Calculated properties

| crystal | symmetry | case | method | remark | unpaired electron count at charge 0 |
|---|---|---|---|---|---|
| CdBeS$_2$ | Pna2$_1$ | Mn on the Cd site (MnCd) | r²SCAN with HSE06 band edges | further charges may be stable | 5 |